Simulation summary

With DFT-HSE06, we obtain for hexagonal Mg$_3$PdAl$_3$Sn$_2$ [P$\bar{6}$2m, #189] a theoretical band gap of 0.00 eV.